At the optB88-vdW//r2SCAN+rVV10 level, the reaction Hf(MeCp)2Me(OMe) → C14H19HfO* + H* (by C-H scission; Hf(MeCp)2Me(OMe) = methoxo(methyl)bis(methylcyclopentadienyl)hafnium) at a full inhibitor layer of (dimethylamino)trimethylsilane (bound by SiMe3(NMe2) → SiC5H14N* + ½ H2; 1.9 per nm²) on bare Ru(0001) slab (surface cell area 1.57 nm²) (remark: not checked against measurements; the inhibitors move aside, over an unknown barrier) shows a reaction energy (from the separated reactants to the adsorbed products) of -0.10 eV.